| Formula | Symmetry | System | Functional | Computed Eg [eV] |
|---|---|---|---|---|
| MnPtS2 | R-3m | spins ferromagnetic | PBEsol | 0.00 |